Relaxed structures from a DFT study of these cases:
- N on Si's site with added H near the interface of pseudomorphic Si0.75Ge0.25 on Si(001)
- N on Si's site near the interface of pseudomorphic Si0.75Ge0.25 on Si(001)

They can include metastable forms and reference structures, such as a clean host or a free molecule. Learned potentials proposed many of the starting structures, and made any amorphous part.

A periodic cell (Ge30HNSi209, charge -2), relaxed in r2SCAN:
241
Lattice="12.174 0 0 0 12.174 0 0 0 32.9198" pbc="T T T"
Si 7.923 0.595 0.688
Si 11.573 1.852 0.695
Si 3.048 3.031 0.713
Si 6.688 4.284 0.69
Ge 10.352 5.473 0.716
Si 1.838 6.682 0.71
Si 5.479 7.923 0.708
Ge 9.129 9.131 0.714
Ge 0.637 10.306 0.692
Si 4.278 11.563 0.717
Ge 0.021 0.025 2.093
Si 3.667 1.216 2.085
Ge 7.318 2.442 2.085
Si 10.976 3.633 2.11
Si 2.413 4.85 2.065
Si 6.112 6.107 2.058
Si 9.755 7.309 2.124
Si 1.237 8.479 2.113
Si 4.865 9.739 2.092
Si 8.48 10.977 2.092
Ge 4.253 5.507 3.443
Si 7.913 6.718 3.443
Si 1.87 0.62 3.474
Si 5.475 1.808 3.467
Si 9.168 3.038 3.483
Si 0.606 4.286 3.466
Si 11.583 7.904 3.482
Si 3.045 9.146 3.471
Si 6.678 10.363 3.469
Ge 10.311 11.577 3.504
Si 6.095 0.017 4.849
Si 3.615 7.332 4.847
Si 7.299 8.527 4.798
Si 10.976 9.72 4.837
Si 2.473 10.985 4.832
Si 9.724 1.254 4.901
Ge 1.213 2.447 4.876
Ge 4.872 3.639 4.883
Ge 8.532 4.888 4.861
Si 0.002 6.09 4.865
Si 7.892 0.664 6.239
Si 1.821 6.706 6.229
Ge 5.481 7.903 6.216
Ge 9.135 9.099 6.214
Ge 0.623 10.388 6.229
Si 4.267 11.635 6.211
Si 11.535 1.848 6.28
Si 3.032 3.071 6.293
Si 6.705 4.274 6.275
Si 10.375 5.491 6.266
Si 3.659 1.247 7.628
Si 7.305 2.468 7.639
Si 10.955 3.677 7.647
Si 2.428 4.906 7.628
Si 6.081 6.075 7.641
Si 9.71 7.274 7.642
Si 1.207 8.521 7.591
Ge 4.885 9.806 7.613
Ge 8.536 10.995 7.629
Si 0.001 0.05 7.651
Si 1.835 0.658 8.997
Si 5.475 1.88 8.996
Si 9.123 3.083 9.017
Si 0.61 4.305 9.002
Si 4.258 5.478 8.998
Si 7.889 6.688 9.008
Ge 11.55 7.949 9.013
Ge 3.003 9.174 9.008
Si 6.71 10.379 9.024
Si 10.374 11.607 9.032
Ge 6.108 0.049 10.396
Si 9.72 1.251 10.365
Si 1.255 2.494 10.351
Si 4.865 3.68 10.388
Si 8.495 4.9 10.397
Si 0.023 6.112 10.395
Ge 3.657 7.303 10.419
Ge 7.289 8.538 10.428
Si 10.945 9.795 10.423
Si 2.373 11.014 10.385
Ge 11.58 1.86 11.72
Si 7.946 0.667 11.793
Si 3.04 3.092 11.763
Si 6.679 4.301 11.768
Ge 10.334 5.595 11.788
Si 1.808 6.711 11.795
Si 9.135 9.199 11.806
Si 0.6 10.381 11.779
Ge 4.21 11.6 11.789
Si 5.454 7.928 11.854
Si 12.159 0.029 13.129
Si 3.6 1.274 13.148
Si 7.302 2.486 13.13
Si 2.455 4.908 13.147
Si 1.24 8.556 13.13
Ge 10.952 3.704 13.179
Si 6.101 6.107 13.18
Si 9.745 7.439 13.231
Si 8.501 11.006 13.162
Ge 4.801 9.757 13.281
Si 1.79 0.637 14.492
Ge 5.459 1.847 14.532
Si 9.072 3.125 14.522
Si 0.645 4.331 14.509
Si 4.265 5.519 14.537
Si 7.925 6.753 14.544
Si 10.335 11.633 14.489
Ge 11.624 8.106 14.635
Si 6.716 10.383 14.573
Si 2.89 9.179 14.676
Ge 9.65 1.266 15.883
Ge 1.204 2.479 15.888
Si 4.865 3.701 15.923
Si 8.52 4.926 15.909
Ge 0.053 6.13 15.947
Si 3.68 7.332 15.934
Si 7.422 8.585 15.924
Si 5.968 12.134 15.936
Si 11.198 10.084 16.016
Si 2.047 11.03 16
N 0.401 10.984 16.812
Si 7.819 0.577 17.289
Si 11.522 1.86 17.258
Si 3.083 3.003 17.287
Si 6.707 4.276 17.272
Si 10.351 5.482 17.285
Si 1.939 6.597 17.338
Si 5.553 7.936 17.265
Si 9.311 9.213 17.281
Si 4.077 11.492 17.271
H 0.927 9.39 17.96
Si 0.041 12.037 18.269
Si 3.676 1.175 18.634
Si 7.302 2.431 18.629
Si 10.957 3.655 18.646
Si 6.11 6.091 18.637
Si 9.786 7.319 18.638
Si 4.852 9.711 18.634
Si 8.512 10.945 18.642
Si 2.486 4.778 18.677
Si 1.322 8.268 18.824
Si 1.795 0.471 19.848
Si 10.453 11.485 19.852
Si 5.497 1.793 19.997
Si 9.145 3.005 19.989
Si 0.627 4.2 20.005
Si 4.306 5.438 20.015
Si 7.948 6.686 19.986
Si 6.691 10.317 19.989
Si 11.587 7.799 20.072
Si 3.119 9.041 20.076
Si 9.815 1.139 21.276
Si 1.21 2.309 21.279
Si 8.543 4.837 21.348
Si 10.991 9.698 21.325
Si 2.45 10.909 21.328
Si 4.895 3.606 21.365
Si 0.017 5.988 21.416
Si 3.708 7.229 21.419
Si 7.318 8.493 21.356
Si 6.112 12.14 21.353
Si 7.975 0.555 22.67
Si 11.585 1.768 22.695
Si 3.039 2.965 22.669
Si 6.725 4.22 22.718
Si 10.353 5.412 22.746
Si 1.85 6.64 22.742
Si 9.16 9.106 22.697
Si 0.631 10.307 22.704
Si 4.274 11.535 22.699
Si 5.525 7.864 22.751
Si 3.67 1.177 24.068
Si 7.351 2.379 24.051
Si 10.973 3.584 24.082
Si 2.446 4.791 24.064
Si 6.123 6.035 24.097
Si 9.759 7.272 24.069
Si 1.235 8.484 24.077
Si 4.885 9.708 24.07
Si 8.548 10.92 24.069
Si 0.02 12.129 24.071
Si 1.844 0.576 25.433
Si 5.51 1.789 25.415
Si 9.15 2.992 25.445
Si 0.624 4.214 25.439
Si 4.276 5.423 25.427
Si 7.945 6.662 25.448
Si 11.581 7.881 25.438
Si 3.061 9.1 25.435
Si 6.715 10.321 25.429
Si 10.369 11.531 25.439
Si 9.758 1.176 26.811
Si 1.236 2.397 26.805
Si 4.896 3.609 26.792
Si 8.547 4.828 26.801
Si 0.016 6.051 26.796
Si 3.666 7.263 26.784
Si 7.322 8.494 26.796
Si 10.973 9.707 26.802
Si 2.452 10.927 26.798
Si 6.104 12.143 26.794
Si 5.491 7.882 28.149
Si 7.924 0.581 28.165
Si 11.584 1.801 28.17
Si 3.067 3.016 28.158
Si 6.713 4.231 28.16
Si 10.366 5.446 28.164
Si 1.843 6.671 28.156
Si 9.144 9.109 28.164
Si 0.625 10.325 28.161
Si 4.276 11.544 28.16
Si 3.668 1.196 29.529
Si 7.315 2.408 29.528
Si 10.974 3.628 29.536
Si 2.454 4.848 29.518
Si 6.094 6.06 29.518
Si 9.748 7.277 29.518
Si 1.235 8.5 29.521
Si 4.884 9.71 29.512
Si 8.533 10.935 29.53
Si 0.019 12.15 29.528
Si 1.842 0.595 30.893
Si 5.488 1.813 30.898
Si 9.138 3.025 30.891
Si 0.632 4.249 30.889
Si 4.27 5.466 30.893
Si 7.915 6.681 30.879
Si 11.575 7.893 30.874
Si 3.064 9.111 30.884
Si 6.7 10.332 30.884
Si 10.362 11.559 30.886
Si 8.505 4.854 32.237
Si 0.03 6.084 32.244
Si 7.285 8.501 32.24
Si 10.964 9.721 32.219
Si 2.485 10.947 32.24
Si 9.754 1.206 32.26
Si 1.232 2.425 32.255
Si 4.868 3.641 32.262
Si 3.661 7.292 32.264
Si 6.096 12.158 32.256

A periodic cell (Ge30HNSi209, charge -1, net moment 1 μB), relaxed in r2SCAN:
241
Lattice="12.174 0 0 0 12.174 0 0 0 32.9198" pbc="T T T"
Si 7.916 0.599 0.691
Si 11.565 1.856 0.697
Si 3.04 3.035 0.715
Si 6.681 4.288 0.692
Ge 10.345 5.477 0.717
Si 1.83 6.687 0.711
Si 5.471 7.927 0.709
Ge 9.121 9.136 0.716
Ge 0.63 10.31 0.694
Si 4.271 11.567 0.719
Ge 0.013 0.029 2.095
Si 3.66 1.22 2.087
Ge 7.31 2.447 2.088
Si 10.968 3.637 2.112
Si 2.405 4.855 2.068
Si 6.105 6.112 2.06
Si 9.749 7.313 2.125
Si 1.23 8.484 2.114
Si 4.859 9.744 2.093
Si 8.473 10.982 2.093
Ge 4.245 5.511 3.445
Si 7.906 6.722 3.445
Si 1.862 0.624 3.476
Si 5.467 1.812 3.47
Si 9.16 3.043 3.485
Si 0.598 4.29 3.469
Si 11.576 7.908 3.483
Si 3.038 9.15 3.472
Si 6.67 10.367 3.47
Ge 10.303 11.581 3.505
Si 3.608 7.336 4.849
Si 7.292 8.531 4.8
Si 10.969 9.725 4.839
Si 2.465 10.99 4.834
Si 6.088 0.022 4.851
Si 9.716 1.259 4.904
Ge 1.205 2.452 4.878
Ge 4.864 3.644 4.885
Ge 8.525 4.893 4.863
Si 12.168 6.095 4.867
Si 7.884 0.668 6.242
Si 1.814 6.711 6.231
Ge 5.474 7.908 6.217
Ge 9.127 9.104 6.215
Ge 0.614 10.392 6.231
Si 4.259 11.638 6.213
Si 11.527 1.852 6.282
Si 3.024 3.075 6.294
Si 6.698 4.278 6.276
Si 10.367 5.495 6.267
Si 3.651 1.252 7.629
Si 7.297 2.473 7.641
Si 10.947 3.681 7.649
Si 2.421 4.911 7.63
Si 6.074 6.08 7.641
Si 9.703 7.279 7.643
Si 1.2 8.526 7.593
Ge 4.878 9.811 7.614
Ge 8.529 11 7.63
Si 12.167 0.054 7.653
Si 1.827 0.662 8.999
Si 5.466 1.885 8.998
Si 9.115 3.088 9.019
Si 0.602 4.309 9.005
Si 4.251 5.482 8.999
Si 7.881 6.693 9.011
Ge 11.542 7.953 9.014
Ge 2.996 9.178 9.009
Si 6.703 10.383 9.025
Si 10.366 11.611 9.033
Ge 6.1 0.053 10.396
Si 9.712 1.256 10.367
Si 1.247 2.498 10.354
Si 4.857 3.684 10.391
Si 8.488 4.904 10.399
Si 0.016 6.117 10.397
Ge 3.65 7.308 10.42
Ge 7.281 8.544 10.431
Si 10.938 9.8 10.425
Si 2.366 11.019 10.386
Ge 11.572 1.865 11.722
Si 7.937 0.671 11.794
Si 3.033 3.096 11.764
Si 6.671 4.305 11.769
Ge 10.327 5.598 11.789
Si 1.801 6.716 11.796
Si 9.127 9.204 11.807
Si 0.592 10.386 11.781
Ge 4.203 11.604 11.789
Si 5.445 7.933 11.856
Si 12.151 0.035 13.131
Si 3.593 1.278 13.149
Si 7.294 2.491 13.131
Si 2.448 4.913 13.149
Si 1.232 8.561 13.132
Ge 10.945 3.709 13.181
Si 6.093 6.112 13.182
Si 9.738 7.443 13.232
Si 8.494 11.011 13.163
Ge 4.793 9.764 13.284
Si 1.781 0.642 14.494
Ge 5.451 1.851 14.534
Si 9.065 3.129 14.523
Si 0.638 4.335 14.512
Si 4.258 5.523 14.539
Si 7.918 6.757 14.546
Si 10.327 11.637 14.491
Ge 11.616 8.109 14.636
Si 6.708 10.387 14.575
Si 2.881 9.183 14.679
Ge 9.643 1.271 15.885
Ge 1.197 2.484 15.89
Si 4.858 3.705 15.925
Si 8.512 4.93 15.91
Ge 0.045 6.135 15.949
Si 3.672 7.336 15.935
Si 7.413 8.589 15.926
Si 5.96 12.139 15.937
Si 11.19 10.088 16.016
Si 2.038 11.036 16.004
N 0.391 10.989 16.813
Si 7.811 0.583 17.29
Si 11.514 1.865 17.26
Si 3.074 3.009 17.289
Si 6.699 4.28 17.273
Si 10.343 5.487 17.286
Si 1.93 6.605 17.34
Si 5.545 7.94 17.267
Si 9.301 9.217 17.283
Si 4.07 11.497 17.273
H 0.932 9.408 17.97
Si 0.035 12.043 18.27
Si 3.668 1.18 18.637
Si 7.293 2.436 18.631
Si 10.948 3.661 18.649
Si 6.103 6.096 18.639
Si 9.779 7.323 18.639
Si 4.844 9.716 18.636
Si 8.504 10.95 18.643
Si 2.478 4.785 18.68
Si 1.317 8.277 18.827
Si 1.787 0.476 19.85
Si 10.445 11.488 19.852
Si 5.489 1.797 20
Si 9.136 3.01 19.991
Si 0.618 4.205 20.007
Si 4.298 5.443 20.018
Si 7.941 6.69 19.988
Si 6.683 10.322 19.99
Si 11.58 7.804 20.072
Si 3.114 9.045 20.081
Si 9.809 1.144 21.276
Si 1.201 2.314 21.281
Si 10.984 9.703 21.326
Si 2.442 10.914 21.331
Si 4.888 3.61 21.368
Si 8.535 4.842 21.351
Si 0.01 5.994 21.417
Si 3.702 7.233 21.423
Si 7.311 8.498 21.358
Si 6.104 12.145 21.354
Si 7.968 0.558 22.67
Si 11.577 1.773 22.697
Si 3.03 2.97 22.67
Si 6.717 4.225 22.721
Si 10.346 5.417 22.747
Si 1.843 6.645 22.745
Si 9.152 9.11 22.699
Si 0.623 10.312 22.705
Si 4.266 11.539 22.701
Si 5.519 7.868 22.754
Si 3.662 1.182 24.07
Si 7.346 2.384 24.052
Si 10.965 3.589 24.084
Si 2.439 4.796 24.067
Si 6.116 6.04 24.101
Si 9.752 7.277 24.071
Si 1.227 8.489 24.079
Si 4.878 9.713 24.073
Si 8.541 10.925 24.071
Si 0.012 12.134 24.073
Si 1.836 0.58 25.436
Si 5.503 1.792 25.415
Si 9.143 2.996 25.447
Si 0.616 4.219 25.441
Si 4.268 5.428 25.429
Si 11.574 7.886 25.44
Si 3.053 9.104 25.437
Si 6.707 10.325 25.431
Si 10.361 11.535 25.441
Si 7.938 6.666 25.451
Si 9.751 1.181 26.814
Si 1.228 2.402 26.807
Si 4.89 3.613 26.793
Si 8.54 4.833 26.804
Si 0.009 6.055 26.798
Si 3.658 7.268 26.786
Si 7.315 8.498 26.798
Si 10.965 9.712 26.804
Si 2.444 10.931 26.8
Si 6.096 12.148 26.796
Si 5.483 7.886 28.15
Si 7.916 0.585 28.167
Si 11.576 1.805 28.172
Si 3.06 3.02 28.16
Si 6.705 4.236 28.162
Si 10.359 5.45 28.166
Si 1.835 6.676 28.157
Si 9.136 9.114 28.166
Si 0.618 10.329 28.163
Si 4.268 11.548 28.162
Si 3.661 1.201 29.53
Si 7.308 2.413 29.53
Si 10.967 3.633 29.538
Si 2.447 4.852 29.52
Si 6.087 6.065 29.52
Si 9.74 7.282 29.52
Si 1.228 8.504 29.523
Si 4.877 9.715 29.513
Si 8.525 10.94 29.532
Si 0.012 12.155 29.53
Si 1.834 0.599 30.895
Si 5.48 1.818 30.901
Si 9.13 3.03 30.893
Si 0.625 4.253 30.89
Si 4.262 5.471 30.894
Si 7.907 6.686 30.881
Si 11.568 7.897 30.875
Si 3.057 9.116 30.886
Si 6.692 10.336 30.886
Si 10.355 11.563 30.887
Si 8.498 4.859 32.239
Si 0.023 6.089 32.245
Si 7.278 8.506 32.242
Si 10.957 9.726 32.222
Si 2.477 10.952 32.242
Si 9.746 1.211 32.262
Si 1.225 2.43 32.258
Si 4.861 3.647 32.264
Si 3.653 7.297 32.266
Si 6.089 12.162 32.258

A periodic cell (Ge30HNSi209), relaxed in r2SCAN:
241
Lattice="12.174 0 0 0 12.174 0 0 0 32.9198" pbc="T T T"
Si 7.915 0.597 0.69
Si 11.564 1.851 0.694
Si 3.038 3.031 0.712
Si 6.681 4.285 0.692
Ge 10.344 5.472 0.719
Si 1.829 6.683 0.712
Si 5.471 7.925 0.708
Ge 9.122 9.132 0.716
Ge 0.629 10.308 0.694
Si 4.27 11.565 0.717
Ge 0.014 0.021 2.092
Si 3.661 1.212 2.084
Ge 7.312 2.439 2.087
Si 10.972 3.627 2.111
Si 2.409 4.846 2.067
Si 6.107 6.104 2.06
Si 9.751 7.304 2.124
Si 1.231 8.476 2.114
Si 4.858 9.735 2.091
Si 8.473 10.972 2.092
Ge 4.254 5.484 3.446
Si 7.915 6.696 3.445
Si 1.869 0.597 3.473
Si 5.475 1.786 3.467
Si 9.167 3.016 3.482
Si 0.61 4.26 3.468
Si 11.584 7.881 3.483
Si 3.045 9.123 3.473
Si 6.674 10.338 3.469
Ge 10.31 11.553 3.501
Si 7.297 8.498 4.803
Si 10.976 9.694 4.838
Si 2.472 10.959 4.834
Si 6.093 12.162 4.847
Si 9.725 1.226 4.899
Ge 1.221 2.417 4.879
Ge 4.877 3.611 4.885
Ge 8.539 4.861 4.861
Si 0.011 6.06 4.865
Si 3.618 7.304 4.851
Si 7.895 0.616 6.233
Si 1.832 6.657 6.235
Ge 5.486 7.856 6.224
Ge 9.139 9.057 6.213
Ge 0.627 10.342 6.231
Si 4.271 11.591 6.213
Si 11.545 1.798 6.275
Si 3.047 3.019 6.297
Si 6.718 4.228 6.274
Si 10.391 5.439 6.261
Si 3.677 1.194 7.642
Si 7.312 2.411 7.634
Si 10.967 3.617 7.645
Si 2.441 4.847 7.633
Si 6.089 6.019 7.645
Si 9.729 7.222 7.627
Si 1.216 8.472 7.593
Ge 4.892 9.761 7.614
Ge 8.544 10.95 7.627
Si 0.01 0 7.651
Si 1.847 0.592 9.001
Si 5.503 1.811 9.015
Si 9.138 2.993 9.006
Si 0.626 4.223 9.004
Si 4.273 5.389 9.01
Si 7.917 6.62 8.991
Ge 11.563 7.882 9.011
Ge 3.018 9.107 9.009
Si 6.72 10.327 9.023
Si 10.387 11.541 9.032
Si 9.742 1.172 10.381
Si 1.265 2.411 10.372
Si 4.867 3.584 10.425
Si 8.497 4.805 10.361
Si 0.034 6.031 10.378
Ge 3.679 7.226 10.406
Ge 7.333 8.478 10.395
Si 10.966 9.728 10.422
Si 2.394 10.948 10.386
Ge 6.151 12.16 10.429
Ge 11.6 1.755 11.747
Ge 10.334 5.464 11.737
Si 8.006 0.57 11.848
Si 3.04 2.963 11.812
Si 6.705 4.21 11.767
Si 1.829 6.606 11.771
Si 5.514 7.832 11.799
Si 9.156 9.134 11.804
Si 0.625 10.296 11.779
Ge 4.232 11.538 11.787
Si 7.326 2.406 13.148
Si 9.716 7.296 13.137
Si 1.27 8.451 13.095
Si 3.573 1.132 13.24
Ge 10.956 3.61 13.174
Si 2.459 4.81 13.152
Si 6.123 6.026 13.161
Ge 4.915 9.675 13.188
Si 0.019 12.098 13.165
Si 8.615 10.918 13.253
Ge 5.468 1.778 14.539
Si 9.1 3.028 14.549
Si 0.656 4.18 14.512
Si 4.292 5.421 14.511
Si 7.933 6.682 14.533
Ge 11.593 7.875 14.48
Si 3.049 9.025 14.522
Si 1.764 0.413 14.639
Si 6.752 10.332 14.573
Si 10.491 11.474 14.645
Ge 9.704 1.177 15.937
Ge 1.203 2.353 15.938
Si 4.874 3.639 15.921
Si 8.527 4.864 15.909
Ge 0.049 6.007 15.899
Si 3.731 7.245 15.877
Si 7.437 8.538 15.915
Si 5.987 12.09 15.941
Si 11.342 9.668 16.02
Si 2.189 10.626 15.998
N 0.817 9.723 16.811
Si 1.904 6.669 17.248
Si 5.552 7.929 17.248
Si 7.818 0.574 17.303
Si 11.494 1.921 17.345
Si 3.059 3.033 17.289
Si 6.696 4.268 17.272
Si 10.328 5.509 17.283
Si 9.313 9.188 17.28
Si 4.086 11.474 17.274
H 0.287 11.286 17.98
Si 1.184 8.66 18.261
Si 3.623 1.197 18.638
Si 7.283 2.442 18.64
Si 2.445 4.864 18.645
Si 6.093 6.102 18.628
Si 9.734 7.336 18.638
Si 4.881 9.735 18.625
Si 8.539 10.968 18.647
Si 10.917 3.734 18.677
Si 12.08 0.246 18.835
Si 11.611 8.047 19.849
Si 2.945 9.21 19.848
Si 5.452 1.837 19.992
Si 9.095 3.079 20.016
Si 0.6 4.323 20.004
Si 4.257 5.511 19.99
Si 7.904 6.728 19.995
Si 6.698 10.362 19.988
Si 1.819 0.719 20.072
Si 10.276 11.651 20.081
Si 0.018 6.209 21.283
Si 3.579 7.377 21.272
Si 10.953 9.782 21.329
Si 2.412 10.994 21.326
Si 6.082 0.021 21.352
Si 9.687 1.289 21.422
Si 1.21 2.531 21.412
Si 4.856 3.682 21.354
Si 8.503 4.912 21.363
Si 7.288 8.548 21.356
Si 11.55 1.88 22.74
Si 3.044 3.107 22.747
Si 6.677 4.296 22.72
Si 10.36 5.554 22.667
Si 1.815 6.752 22.698
Si 5.422 7.961 22.668
Si 9.128 9.158 22.701
Si 0.597 10.386 22.704
Si 4.243 11.588 22.697
Si 7.871 0.65 22.753
Si 12.163 0.036 24.076
Si 3.639 1.246 24.069
Si 7.275 2.479 24.099
Si 10.951 3.726 24.065
Si 2.425 4.934 24.084
Si 6.045 6.135 24.051
Si 9.729 7.34 24.069
Si 1.205 8.565 24.073
Si 4.852 9.771 24.067
Si 8.516 10.983 24.075
Si 1.817 0.64 25.437
Si 5.454 1.854 25.448
Si 9.123 3.091 25.429
Si 0.6 4.307 25.44
Si 4.248 5.523 25.445
Si 7.889 6.728 25.414
Si 11.555 7.945 25.435
Si 3.032 9.164 25.437
Si 6.685 10.368 25.43
Si 10.34 11.595 25.439
Si 6.077 0.021 26.796
Si 9.734 1.256 26.792
Si 1.208 2.47 26.796
Si 4.849 3.683 26.801
Si 8.498 4.904 26.792
Si 12.162 6.123 26.807
Si 3.641 7.342 26.806
Si 7.295 8.545 26.794
Si 10.949 9.768 26.802
Si 2.427 10.988 26.801
Si 7.906 0.632 28.154
Si 11.56 1.853 28.161
Si 3.032 3.069 28.166
Si 6.68 4.279 28.161
Si 10.33 5.5 28.157
Si 1.819 6.723 28.167
Si 5.474 7.933 28.16
Si 9.122 9.151 28.16
Si 0.605 10.37 28.162
Si 4.255 11.586 28.165
Si -0.001 0.022 29.522
Si 3.646 1.24 29.527
Si 7.292 2.449 29.524
Si 10.946 3.674 29.528
Si 2.426 4.893 29.527
Si 6.071 6.101 29.524
Si 9.726 7.321 29.522
Si 1.215 8.546 29.529
Si 4.868 9.755 29.521
Si 8.516 10.979 29.521
Si 1.825 0.62 30.89
Si 5.471 1.837 30.897
Si 9.12 3.049 30.887
Si 0.607 4.276 30.889
Si 4.251 5.49 30.897
Si 7.898 6.706 30.882
Si 11.559 7.919 30.877
Si 3.051 9.136 30.889
Si 6.691 10.362 30.885
Si 10.348 11.583 30.881
Si 8.493 4.873 32.238
Si 0.014 6.105 32.248
Si 7.274 8.523 32.241
Si 10.95 9.744 32.222
Si 2.47 10.969 32.241
Si 6.084 0.005 32.258
Si 9.739 1.225 32.258
Si 1.216 2.446 32.253
Si 4.855 3.661 32.263
Si 3.647 7.312 32.268
